DFT results

[HSE06] LuRuIrGa2 [I-4m2]: enthalpy of formation = -0.66 eV atom⁻¹
[PET-OMat-S (machine-learned potential)] MoCr5 [C2/m]: wavenumber of the lowest-lying optical phonon at the Brillouin zone centre (negative if imaginary) = 165.5 cm^-1